First-principles data

## Ge(001)-(2×1), bare except at the reaction site, reaction SiHCl2* → SiCl2* + H* (decomposition of an adsorbed fragment; the group's H moves to a surface Ge atom that is bonded to its site, and its Si atom bonds to a surface Ge atom that is bonded to its site) at neighbouring atoms of two dimers in one row (Ge-SiHCl2 and Ge-H), 2.56 nm² surface cell
r2SCAN+rVV10 results
remark: the reference surface relaxed to a lower form
H-Ge bond length of the newly formed bond in the product: 1.54 Å
Si-Ge bond length of the newly formed bond in the product: 2.39 Å